Simulation summary

HISS predicts that MnTiF6 (manganese(II) hexafluorotitanate) in P-1 has a magnetization M of 0.00 μB per atom.

HISS predicts that Rh2NiCu4 in I4/mmm (on the lattice of Rh2NiZn4) has a magnetization M of 0.36 μB per atom.